{"compound": "LaPdPtAl", "space_group": "R3m, rhombohedral", "method": "r2SCAN", "mean atomic volume [Å^3/atom]": 20.9}
{"compound": "BaNi₂N₄", "space_group": "Cmmm, orthorhombic", "method": "r2SCAN", "nearest-neighbour spacing d(N–N) [angstrom]": 1.19, "distance between the nearest nickel and nitrogen atoms [angstrom]": 1.72, "distance between the nearest barium and nitrogen atoms [angstrom]": 2.95}